## Y4ThAs5 in #71
r2SCAN meta-GGA results
electrical resistivity at 300 K: 21.0 uOhm cm

## Sc4ZrN4 in #12
r2SCAN meta-GGA results
electrical resistivity at 300 K: 18.6 uOhm cm

## ThSb2 in P4/nmm
r2SCAN meta-GGA results
electrical resistivity at 300 K: 22.7 uOhm cm

## Sc2PdCu2 in #139
GGA-PBEsol results
electrical resistivity at 300 K: 14.4 uOhm cm

## SrHg2In2 in #139
GGA-PBEsol results
electrical resistivity at 300 K: 18.1 uOhm cm

## Hf3SnC in Cmcm
r2SCAN meta-GGA results
electrical resistivity at 300 K: 28.2 uOhm cm

## W4Mo3 in I4/mmm
r2SCAN meta-GGA results
electrical resistivity at 300 K: 6.3 uOhm cm

## LaAu2Al3 in #191
r2SCAN meta-GGA results
electrical resistivity at 300 K: 11.4 uOhm cm

## Zr5Pb3Si in #193
r2SCAN meta-GGA results
electrical resistivity at 300 K: 63.7 uOhm cm

## Ti2NbSb in #123
GGA-PBEsol results
electrical resistivity at 300 K: 25.5 uOhm cm

## Sc3Cu4Ge4 in #71
r2SCAN meta-GGA results
electrical resistivity at 300 K: 19.8 uOhm cm

## Y4ZnS2 in #63
r2SCAN meta-GGA results
electrical resistivity at 300 K: 99.0 uOhm cm

## ZrTa2N in #129
r2SCAN meta-GGA results
electrical resistivity at 300 K: 33.3 uOhm cm

## Ru3GaGe2 in P4/mmm
r2SCAN meta-GGA results
electrical resistivity at 300 K: 7.2 uOhm cm

## Ni2PtB in #63
r2SCAN meta-GGA results
electrical resistivity at 300 K: 12.8 uOhm cm

## NdRe2Ge2 in #12
GGA-PBEsol results
electrical resistivity at 300 K: 76.4 uOhm cm